Compound  System  Method  Remark  Result
amorphous ternary oxide containing indium and zinc in a mole ratio of 1 to 5  Zn atom (bonded to 5 O at 2.01 to 2.33 Å), pristine, quenched model 2  r2SCAN with semicore states  such values missed their lab check; a learned potential made the glass  QCC C_Q for Zn-67 -12.4 MHz
single gas-phase pair of neutral As and Br atoms  state: lowest found, energy reference: free atoms  scalar-relativistic LDA  not checked against measurements  interaction potential at an internuclear distance of 2 Å -2.896 eV; interaction potential at an internuclear distance of 2.2 Å -3.676 eV
polar Pca2₁ ZrO$_{2}$ containing Gd on 6.25% of cation sites together with compensating O-site vacancies on 1.56% of O sites  ε = +3% (biaxial), (001) film, Zr$_{30}$Gd$_{2}$O$_{63}$ SQS supercell, uniform P reversal, spacer and polar layers trading places  LDA  not checked against measurements  transition-state energy for polarization switching, relative to the initial polar state 11.1 meV per formula unit; energy difference between the reversed and initial states at fixed dopant positions -3.3 meV per formula unit; ferroelectric polarization P$_{s}$ along c, half of the total reversal 2P_s 41.5 μC cm⁻²
tetragonal (P42/nmc) Hf$_{0.5}$Zr$_{0.5}$O$_{2}$ co-doped with 12.5 at.% Gd and 12.5 at.% Nb (cation basis)  0 GPa, Hf$_{12}$Zr$_{12}$Gd$_{4}$Nb$_{4}$O$_{64}$ quasirandom supercell, single configuration  r2SCAN  the same calculation in r2SCAN+rVV10 missed its lab check  total energy relative to the ferroelectric orthorhombic phase (Pca21) -15.7 meV per formula unit
C$_{2}$H$_{4}$ adsorbed at the (011) face of IrSi with Si termination (axis convention b < a < c)  -  RPBE//rev-vdW-DF2  the same calculation in rev-vdW-DF2 missed its lab check  E$_{ad}$ (negative = bound) -0.47 eV; E$_{f}$ (vs. CH$_{4}$(g), H$_{2}$(g)) 1.96 eV
interstitially incorporated V in amorphous TiN  optimized from starting points in the largest free-volume pockets, avg. over sites  PBEsol on r2SCAN geometries  the same calculation in r2SCAN missed its lab check; a learned potential made the glass; the electronic state varies in some hops; single hops understate the barrier to diffusion  lowest barrier for a single hop 1.91 eV; E$_{sol}$ at the saddle point of the easiest hop, referenced to bulk V 1.27 eV
H-capped silicon (100)-(2×1) surface, one H on each atom of the dimers  reaction Si-H* + Mo(NMe2)4 → Si-NMe2* + MoH(NMe2)3 (Mo(NMe2)4 = tetrakis(dimethylamido)molybdenum), surface cell area 1.18 nm²  optB88-vdW//r2SCAN+rVV10  r2SCAN+rVV10 missed its lab check on barriers; an electron probably moves on adsorption; from a constrained structure, not a true saddle  E$_{TS}$ − E$_{IS}$, with the adsorbed state as initial state (IS) 0.99 eV
amorphous In-Ga-Zn oxide (In:Ga:Zn = 2:1:1)  O atom (bonded to 2 In and 2 Zn; 3.98 Å from the defect) at interstitial H (charge -1; as a hydroxyl; nearest metals In at 2.5 Å, In at 2.7 Å, Zn at 2.8 Å, Zn at 2.8 Å and In at 2.9 Å)  HSE06 on r2SCAN geometries  such values missed their lab check; a learned potential made the glass; the structure isn't a minimum in HSE06; metals trap two of the electrons, and in HSE06 such forms are almost never as stable as charge +1; includes a lasting rearrangement of the glass  C_Q (e²qQ/h) of ¹⁷O 1.66 MHz